When Ni8InAu3Zn4 (Immm) is calculated with DFT-PBEsol, the average DOS within approximately ±0.4 eV of the Fermi level is 0.657 states/eV per atom.